First-principles data

With HISS, we obtain for interstitial H near the interface of SiO2 on Si(110) (0.1 Å into the Si from interface 2, bonded to 2 Si at charge +1, bonded to 1 Si at charge -1) (remark: one site in one model; its depth differs with its charge; the same calculation in HSE06 missed its lab check) a thermodynamic charge-state transition energy (+1/-1) from the top of the silicon valence band of 1.00 eV.